Formula, Space group, Case, Theory, Result
NiPt2Se6, R-3, -, OFR2, density of states within about 0.4 eV of the Fermi level 0.388 states/eV per atom
ScSnSbTe4, No. 160, "ε_[0001] = -1%, uniaxial", optB86b-vdW, computed smallest direct gap 0.469 eV
TiVCSi, No. 164, -, PET-OMAD-S (machine-learned potential), bulk modulus 182 GPa
Fr2Na3ICl4, No. 8, -, DFT (r2SCAN), electron effective mass 0.37 electron masses